Computed values

Compound & Symmetry & Case & Method & Remark & Result \\
\hline
reaction Ir(Me-amd)(CO)2* → Ir(Me-amd)(CO)* + CO* on Ir(111) precovered with 11.2 Al per nm² & - & 1.61 nm² cell, Me-amd: N,N'-dimethylacetamidinate & harmonic transition-state theory on rev-vdW-DF2 & this method missed its lab check on clean surfaces' barriers; the barrier may be far too high, as the path may not begin at the reactant's lowest pose; the surface itself rearranges; the search may have missed a lower arrangement of the layer; may be too fast, as any rise to the separated fragments isn't counted & log10 γ at 300 °C, γ = reaction probability per gas-surface collision 0.0 \\
monoclinic HfO2 & P21/c & In on Hf's site next to Zr on Hf's site, charge 0, spin 1/2, about C1 symmetry, nucleus: Hf with 7 O at 2.07 to 2.18 Å, 2.07 Å from the atom with the most spin & DD-PBE0 on HSE06 geometries & the isotropic part lacks core polarization & isotropic component of the ¹⁷⁷Hf hyperfine tensor -21.5 MHz; ¹⁷⁷Hf anisotropic hyperfine parameter b (A∥ = a + 2b) 0.72 MHz \\
(101)-oriented alpha-cristobalite SiO₂ with a silanol number of 4.9 OH/nm2 (all single silanols) & - & reaction O-SiHCl(OH)* + H2O → O-SiH(OH)2* + HCl (co-reactant's ligand exchange; following O-H* + SiHCl3 → O-SiHCl2* + HCl and then O-SiHCl2* + H2O → O-SiHCl(OH)* + HCl; the grafted Si is bonded to one O of the surface), 1.63 nm² cell & transition-state theory on RPBE//r²SCAN+rVV10 & r2SCAN+rVV10 missed its lab check on barriers; a higher saddle may lie on the way; this method's largest rise lies between other states & base-10 logarithm of the forward reaction rate (s⁻¹ per vacant site) for the gaseous reactant at 1 Torr and 100 °C -8.6; base-10 logarithm of the forward reaction rate (s⁻¹ per vacant site) for the gaseous reactant at 1 Torr and 200 °C -6.6; base-10 logarithm of the forward reaction rate (s⁻¹ per vacant site) for the gaseous reactant at 1 Torr and 300 °C -5.3; base-10 logarithm of the forward reaction rate (s⁻¹ per vacant site) for the gaseous reactant at 1 Torr and 400 °C -4.3; log10 k for the surface reaction of the adsorbed reactant (k in s⁻¹, 100 °C) -1.9; log10 k for the surface reaction of the adsorbed reactant (k in s⁻¹, 200 °C) 1.0 \\
wurtzite aluminum nitride & - & Be–vacancy complex (Be_{Al}–V_{N}), charge +1, spin 1/2, about Cs symmetry, nucleus: N with 4 Al at 1.83 to 1.93 Å, 3.13 Å from the atom with the most spin, mean of 2 alike & PBEsol on HSE06 geometries & - & isotropic hyperfine parameter A_iso of ¹⁴N 4.61 MHz; ¹⁴N anisotropic hyperfine constant b (A∥ = a + 2b) 1.34 MHz; ¹⁴N nuclear quadrupole coupling constant 0.40 MHz; Voronoi spin population of the atom 0.027 electrons \\
bare Re(0001) & - & ordered monolayer of the carboxylic acid C7H6O2 (R-COOH → RCOO* + ½ H2, R = phenyl), 4.36 molecules per nm², 2 per cell & BEEF-vdW on rev-vdW-DF2 geometries & not checked against measurements; a ring has leant over, and binds through its carbons & energy change per molecule on reaction of the gas with the uncoated surface (negative if energy is released) -0.91 eV \\
NH2NH adsorbed on Rh(211) precovered with 1.7 (Cp) per nm² & - & 1.78 nm² cell & r²SCAN+rVV10//rev-vdW-DF2 & the same calculation in rev-vdW-DF2 missed its lab check on clean surfaces; the search may have missed a lower arrangement of the layer; the clean surface was searched harder than the layer; the slab's lower magnetic state isn't used; the clean surface's cell may differ in width & change in adsorbate binding energy from the clean surface (positive = weakened, negative = strengthened) 0.29 eV \\
amorphous form of AlF₃ & - & ligand transfer F* + Al(CH3)3 → CH3* + AlF(CH3)2, which hands CH3 to a top Al atom (originally bonded to 5 F), 1.39 nm² cell & r²SCAN+rVV10 & this method missed its lab check on barriers; a higher saddle may lie on the way; a more strongly bound state lies off this path; one site of one small amorphous model & overall activation barrier including product desorption (maximum energy increase from any state to a subsequent one) 1.30 eV \\
a-In–Ga–Zn–O with cation ratio In:Ga:Zn = 1:4:1 & - & O atom (bonded to 1 In and 2 Ga at 1.81 to 2.07 Å), defect-free, quenched sample 5 & LAK on r²SCAN geometries & such values missed their lab check; a learned potential made the glass & ¹⁷O quadrupolar coupling constant C_Q 4.46 MHz \\
purple plague (AuAl₂) & No. 225 & vacancy-mediated Os diffusion, on Al's site, paired with a vacancy of Al, rich limits set by the pure elements or spontaneous vacancies, ignoring other compounds & optB86b-vdW on r²SCAN geometries & the same calculation in r2SCAN missed its lab check; diffusion in real samples may be far faster & activation energy of diffusion with equilibrium vacancies, Au-rich 1.69 eV; activation energy of diffusion with equilibrium vacancies, Al-rich 2.35 eV \\
beta-gallium oxide & No. 12 & Fe–Li complex (Fe_{Ga}–Li_{Ga}), in its lowest form at each charge & HSE06 hybrid DFT & the supercell may bias an open shell's anisotropy; its two charges lie on unlike sites or axes; not checked against measurements & (0/-1) charge transition level above the VBM at -1.5% hydrostatic volume change 1.318 eV; (0/-1) charge transition level above the VBM at +1.5% hydrostatic volume change 1.305 eV; (0/-1) charge transition level above the VBM at -2% biaxial strain in the (001) plane 1.314 eV; (0/-1) charge transition level above the VBM at +2% biaxial strain in the (001) plane 1.213 eV; defect level E(0/-1) − E_v, uniaxially stressed along [100] to -1% strain 1.344 eV; defect level E(0/-1) − E_v, uniaxially stressed along [100] to +1% strain 1.269 eV \\
reaction Ru(CH2CHCH2)2(cod)* → Ru(CH2CHCH2)2* + cod* on Ru(0001) precovered with 10.1 H per nm² & - & 1.59 nm² cell, cod: 1,5-cyclooctadiene & rev-vdW-DF2 & this method missed its lab check on clean surfaces' barriers; the search may have missed a lower arrangement of the layer; DFT didn't follow the whole path & reaction barrier measured from the adsorbed reactant 1.76 eV; transition-state energy relative to the gas-phase reactant 0.51 eV \\
the reaction Co(tmeda)Cl2* + SiI3* → Co(tmeda)Cl* + SiClI3* on Co/Si-terminated CoSi2(110) & - & tmeda: tetramethylethylenediamine & r²SCAN+rVV10//rev-vdW-DF2 & the same calculation in rev-vdW-DF2 missed its lab check; close to its periodic image, so may depend on the cell's size; only an estimate, as no saddle converged; the top lies below the separated reactants or products & activation energy relative to the separately adsorbed reactants 0.33 eV \\
MoF₆(ads) → MoF₅(ads) + F(ads) on Si-terminated tetragonal MoSi₂(112), N(CH₃)₂-precovered at 3.2 nm⁻² & - & 1.24 nm² cell & harmonic transition-state theory on rev-vdW-DF2 & this method missed its lab check on clean surfaces' barriers; any barrier to entering the layer is left out; the saddle is mainly another motion than the bond's breaking; may be too fast, as any rise to the separated fragments isn't counted & decadic logarithm of the reactive sticking coefficient at 300 °C in the absence of blocking by the layer 0.0 \\
a rearranged form of bare monoclinic ZrO2(001), after replacing 8.4 O per nm² by 2 F each & - & 1.07 nm² cell & HSE06//r²SCAN+rVV10 & a rebuilt layer, which a real surface needn't reach & vacuum potential energy step change from the unmodified surface, relative to the deep-slab potential 1.46 eV \\
B3-type GaN with cation-site occupancies of 25% Sr and 25% Ge & - & stress-free, one quasi-random Ga24Sr12Ge12N48 cell & r²SCAN+rVV10 & - & effective number of nearest neighbors of Ga 3.6; average bond length of Ga 1.958 Å; effective number of nearest neighbors of Ge 3.8; average bond length of Ge 1.887 Å; effective number of nearest neighbors of Sr 4.0; average bond length of Sr 2.407 Å \\
hydroxylated α-Al₂O₃(0001) surface with 15.3 bridging OH groups per nm² & - & band of the O-H stretch of hydrogen-bonded OH bonded to two Al (the lower in wavenumber of 2 such; one mode per cell) at the reacting site before the step O-SiMe3* + AlMe3 → O-AlMe2* + SiMe4 (earlier: SiMe3(NMe2) binds at O-H and loses NMe2 as HNMe2), 1.4 nm² cell & rev-vdW-DF2 & not checked against measurements & absolute IR intensity A per cell (E-field perpendicular to the surface) 0.1 km/mol \\
wurtzite gallium nitride & - & Cd–Mn complex (Cd_{Ga}–Mn_{Ga}), charge -1, spin 2, about Cs symmetry, nucleus: Ga with 4 N at 1.94 to 1.95 Å, 3.2 Å from the atom with the most spin, mean of 2 alike & HSE06 hybrid DFT & the isotropic part lacks core polarization & smallest-magnitude principal value of the ⁶⁹Ga hyperfine tensor 11.9 MHz; intermediate-magnitude principal value of the ⁶⁹Ga hyperfine tensor 12.7 MHz; ⁶⁹Ga A-tensor eigenvalue of largest magnitude 14.8 MHz \\
BiSbTe₃ & No. 10 & substitutional Re impurity at the Sb site, an ordered alloy & HSE06 hybrid DFT & - & nearest-neighbour distance d_NN of Re (neighbour: Te), charge +1 2.75 Å; off-center displacement of Re (charge state +1) 0.22 Å; nearest-neighbour distance d_NN of Re (neighbour: Te), charge 0 2.72 Å; off-center displacement of Re (charge state 0) 0.20 Å \\
4H-silicon carbide & - & substitutional Ru impurity at the Si site, 4H polytype, charge +1, spin 1/2, on the hexagonal site of Si, about C1 symmetry, nucleus: Ru with 4 C at 1.95 to 1.97 Å, part of the defect and with the most spin & HSE06 hybrid DFT & transition-metal guests' couplings missed their lab check; sensitive to the k-mesh; rough, as it's sensitive to the k-mesh; the orbital term is left out, and may be large & one third of the trace of the ¹⁰¹Ru hyperfine tensor 47.6 MHz; ¹⁰¹Ru anisotropic hyperfine constant b (A∥ = a + 2b) 26.1 MHz \\
gaseous SiH2(NEtMe) & - & name: (ethylmethylamido)dihydridosilicon & G0W0@ωB97X-D3(BJ)//ωB97X-D3(BJ) & not checked against measurements & ionization energy of occupied level 19, counted from the highest, degenerate levels grouped 28.0 eV \\
a-Si₂N₂O slab carrying 1.7 NH₂, 3.4 OH and 3.4 NH per nm² of surface & - & etch step (*N)(*O)2Si(NH2) + HCl(g) → (*N)(*O)SiCl(NH2) + *OH (HCl breaking the Si-O back bond), at the Si that starts bonded to O at 1.63, O at 1.64, N at 1.71 and N at 1.72 Å, whose 1.63 Å bond breaks, 1.18 nm² cell & r²SCAN+rVV10 & not checked against measurements; its edge-sharing tetrahedra may be unusually reactive; one patch of a glass that a learned potential made; one site of one small amorphous model; the surface is metastable, as it has a lower form & energy of reaction (infinitely separated reactants to product) 0.13 eV \\
an extra Sb atom in hydrogenated amorphous silicon, with 10% H & - & mean over cells' lowest sites & PBEsol on r²SCAN geometries & not checked against measurements; a learned potential made the glass; this method may prefer other sites; charge or spin leaves the guest in some cells; a charge between them is left out, as it didn't stay on the guest & (+/-) transition level above the valence band 0.50 eV \\
Ru(tmm)(CO)3 adsorbed on Al-terminated RuAl(100) precovered with 16.1 H per nm² & - & 1.61 nm² cell, tmm: trimethylenemethane & RPBE//rev-vdW-DF2 & the same calculation in rev-vdW-DF2 missed its lab check on clean surfaces & adsorption energy E_ads (negative = bound) -0.34 eV; change in adsorbate binding energy from the clean surface (positive = weakened, negative = strengthened) -0.08 eV \\